First-principles data

MgMnSe2 (P4/mmm, no. 123) (external pressure of 10 GPa) was studied in r²SCAN+SOC (remark: not the ground state), where its total magnetic moment per atom equals 1.20 μB/atom.